With EAM (force field), we obtain for TaW2Mo [Immm] a Hill-averaged shear modulus GH of 121.3 GPa, an isotropic Young's modulus in the Voigt–Reuss–Hill (VRH) scheme of 314.7 GPa, a Poisson's ratio νH in the Hill approximation of 0.297, a longitudinal wave speed cL in a polycrystal of 5.062 km s⁻¹, a transverse sound velocity vt of the polycrystalline aggregate of 2.718 km s⁻¹ and a θD from the mean sound velocity of 356.4 K.